DFT results

1. tetrafluoromethane in Cmc21, no. 36, at 1 GPa: rev-vdW-DF2 conduction-band effective mass 0.68 m_e
2. SiGeS4 in I-4, no. 82, -1% biaxial strain in the (100) plane: GGA-PBEsol conduction-band effective mass 0.74 m_e
3. CdCuNaS2 in P3m1, no. 156, at 3 GPa: HSE06 conduction-band effective mass 0.21 m_e
4. orthorhombic iron disilicide: mTASK (remark: doubtful) conduction-band effective mass 5.23 m_e
5. AlS in P63/mmc: r2SCAN+D3(BJ) conduction-band effective mass 0.53 m_e
6. wurtzite aluminum nitride in P63mc, no. 186, +1.12% shear strain between [11-20] and [1-100]: HISS conduction-band effective mass 0.33 m_e
7. C10H4Br2N4S4 in P21/c: r2SCAN+D3(BJ) conduction-band effective mass 1.70 m_e
8. hafnium germanate in Cm, no. 8: optPBE-vdW conduction-band effective mass 0.51 m_e
9. GaBN2 in P3m1, no. 156, +2% biaxial strain in the (0001) plane, other dimensions held: GGA-PBEsol conduction-band effective mass 0.35 m_e
10. LaTlS2 in R-3m: LDA conduction-band effective mass 1.56 m_e
11. zinc-blende GaN in F-43m: mTASK conduction-band effective mass 0.17 m_e [expt.: electron mass = 0.15 m_e (zincblende)]
12. monoclinic tungsten(VI) oxide in P21/c, no. 14: HSE06 (remark: doubtful: the result may have an error that comes from the set-up or the analysis) conduction-band effective mass 0.42 m_e [expt.: electron mass = 0.9 m_e (298 K, approximate value)]
13. CdMg2S2Te in Cmc21, no. 36, +1.5% biaxial strain in the (001) plane: GGA-PBEsol conduction-band effective mass 0.19 m_e
14. ScB4N5 in I-4, no. 82: GGA-PBEsol (remark: doubtful) conduction-band effective mass 0.79 m_e
15. CaTlSbCl6 in P312, no. 149: HSE06 conduction-band effective mass 1.15 m_e
16. C18H4Cl4As4S4 in P-1, no. 2, -3% uniaxial strain along [001]: r2SCAN+D3(BJ) conduction-band effective mass 2.17 m_e
17. xenon in Fm-3m, no. 225: r2SCAN+D3(BJ) conduction-band effective mass 0.40 m_e
18. LiAcFeH6 in P3m1, -1.5% uniaxial strain along [0001], other dimensions held: GGA-PBEsol conduction-band effective mass 0.83 m_e
19. tetragonal perovskite potassium niobium oxide, +3.6% shear strain between [110] and [001]: GGA-PBEsol (remark: doubtful: the cells may differ in a second way, such as a distortion that only some of them made, so their differences needn't come from the stated change) conduction-band effective mass 0.49 m_e
20. ZnCu2Pb2O2S2 in I4/mmm, no. 139: HLE17 conduction-band effective mass 0.39 m_e
21. AlGa2As3 in Cmc21, no. 36: GGA-PBEsol conduction-band effective mass 0.06 m_e
22. NbK2FrO4 in I-42m, no. 121, +1.5% shear strain between [110] and [001]: r²SCAN conduction-band effective mass 0.52 m_e
23. alpha-boron: TASK conduction-band effective mass 0.55 m_e [expt.: B (β-rhombohedral, R-3m): electron mass = 4.5 m_e]
24. α-SnSe in Pnma, +2.25% shear strain between [100] and [001]: r2SCAN+rVV10 conduction-band effective mass 0.22 m_e
25. zirconium titanate in I41md, no. 109: LDA+U conduction-band effective mass 1.05 m_e
26. C4H9NO4S in Pc: rVV10 conduction-band effective mass 2.50 m_e
27. cadmium telluride in P42/mnm, no. 136, +1.12% shear strain between [001] and [110]: HSE06 conduction-band effective mass 0.11 m_e [expt.: unstrained CdTe (phase not stated): electron mass = 0.096 m_e (zone-centre band edge, estimated for 0 K)]
28. AgBC4PN3 in R3m: r2SCAN+D3(BJ) conduction-band effective mass 3.36 m_e
29. Hg3SnS4 in P-43m, no. 215: rSCAN (remark: doubtful) conduction-band effective mass 0.31 m_e
30. ZnSr2N2O8 in C2/m, no. 12: r²SCAN conduction-band effective mass 0.59 m_e
31. Mg3TeSe2 in Immm, no. 71, +2% biaxial strain in the (010) plane: WC conduction-band effective mass 0.26 m_e
32. TCNE in P21/c, no. 14, +1.6% biaxial strain in the (010) plane, other dimensions held: r2SCAN+D3(BJ) conduction-band effective mass 1.49 m_e